Simulation summary

crystal  symmetry  case  functional  remark  result  measured
rhombohedral AlP2Sb  R3m  -  MACE-MPA-0 (machine-learned potential)  -  elastic constant C11 69.26 GPa; elastic constant C12 37.49 GPa; elastic constant C13 3.88 GPa; elastic constant C33 31.55 GPa; elastic constant C44 -12.98 GPa  -
tetragonal IIn3O4  P4/mmm  -  MACE-MPA-0 (machine-learned potential)  without LO-TO splitting  top optical phonon 570 cm-1  -
Sc2GaAlO6  P-6m2  -1.2% biaxial strain in the (11-20) plane  DFT-PBEsol  -  strain normal to the (11-20) plane 1.186 %  -
beta-Ge2Mo  -  +1% isotropic strain within the (001) plane  DFT-PBEsol  -  strain normal to the (001) plane -0.464 %  -
monoclinic HfN4SnZn2  Pc  under 4 GPa pressure  DFT-PBE  -  mean electron mass 0.21 m_e  -
rhombohedral P2Pb4S5Te2  R-3m  -  rev-vdW-DF2  -  energy of formation -0.34 eV/atom  -
tetragonal BiF5  I4/m  -  RPBE  -  calculated band gap 2.08 eV  -
orthorhombic BaCdNi4O8  Imm2  -  PBE+U  -  volume 13.7 Å³/atom  -
trigonal AuBiPdSn  P3m1  -  MACE-MPA-0 (machine-learned potential)  without LO-TO splitting  top optical phonon 158 cm-1  -
tetragonal BaO3Ti  -  under uniaxial strain of -1.5% in the [001] direction  DFT-PBEsol  doubtful  hole mass (harmonic mean over directions) 1.196 m_e  -
orthorhombic CdSb  Pbca  -2% isotropic strain within the (010) plane  DFT-PBE  -  longest distance from Sb to its first shell of neighbours 3.132 Å; strain normal to the (010) plane 1.943 %  -
In2Ni3S2 shandite  -  under uniaxial strain of -1.5% in the [0001] direction  PET-MAD-S 1.6 (machine-learned potential)  -  energy relative to the unstrained cell 1.501 meV/atom; uniaxial stress, positive in tension -1.957 GPa  -
trigonal Ge5Si  P3m1  +1.5% isotropic strain within the (11-20) plane  Tersoff (force field)  without LO-TO splitting  top optical phonon 416 cm-1  -
orthorhombic AuNa2P  Cmcm  uniaxial strain ∥ [001]: +1%, transverse dimensions constant  HSE06@PBE  -  calculated smallest direct gap 0.820 eV  -
rhombohedral Co5NbO8  R-3m  -  PBE+U  -  largest spin moment on one atom 2.710 μB  -
Mn2AsPS6  -  sheet, +1.5% biaxial strain in its plane  DFT (r2SCAN)  -  net moment 0.80 μB/atom  -
HfZr2Ti3N6  Cm  -  DFT (r2SCAN)  -  shortest distance from N to its first shell of neighbours 2.093 Å; longest distance from N to its first shell of neighbours 2.284 Å  -
monoclinic Cd2HgMgTe4  Pm  -  DFT-PBEsol  -  volume 34.1 Å³/atom  -
LiCo3C  Pm-3m  no spin  DFT-PBE  -  lattice constant a 3.723 Å; density 6.298 g/cm³; mean distance to the nearest neighbour 2.016 Å  -
orthorhombic O3PtZn  Cmcm  under 4 GPa pressure  DFT-PBE  -  mean electron mass 1.01 m_e  -
trigonal C4NbSi3  P3m1  -  DFT (LDA)  doubtful: it includes the strain energy of another functional's geometry  energy of formation -0.08 eV/atom  -
orthorhombic MoO6Re  Cmmm  -  DFT-PBE  -  volume 15.0 Å³/atom  -
sphalerite TeZn  -  under uniaxial strain of +1.6% in the [001] direction  DFT-PBE  doubtful  static permittivity 12.2  unstrained TeZn (sphalerite, F-43m): static permittivity = 9.67
monoclinic C5Ge3Si8  Cm  under uniaxial strain of +2.4% in the [001] direction  DFT (r2SCAN)  -  longest distance from Ge to its first shell of neighbours 2.361 Å; mean transverse strain -0.688 %  -